When a (10-11)-oriented surface of hexagonal Mn1 Nb1 Si1 (#189) is calculated with DFT-r2SCAN, the surface formation energy is 2.35 J m-2.

We ran r2SCAN+rVV10 on the (001) surface of ZrNbBi (I4/mmm) and found that its surface formation energy is 0.90 J m-2.